{"compound": "substrate-free ZrO2 film 6 cation layers thick, cut parallel to the (001) plane of the monoclinic P21/c crystal", "system": "with 2 NH in place of 2 O per face in a 27 Å² surface unit cell", "method": "r²SCAN+rVV10", "remark": "not checked against measurements", "eff. coordination no., cation layer 1 from the surface, avg. of both faces": 4.9, "eff. coordination no., cation layer 2 from the surface, avg. of both faces": 6.5, "eff. coordination no., cation layer 3 from the surface, avg. of both faces": 6.6}
{"compound": "unsupported (100) nanosheet comprising 6 cationic layers of antipolar Pbca-HfO2", "system": "hkl relative to a 10.0 Å × 5.2 Å × 5.0 Å cell, unpassivated", "method": "r²SCAN+rVV10", "remark": "not checked against measurements", "eff. coordination no., cation layer 1 from the surface, avg. of both faces": 5.4, "eff. coordination no., cation layer 2 from the surface, avg. of both faces": 6.8, "eff. coordination no., cation layer 3 from the surface, avg. of both faces": 6.9}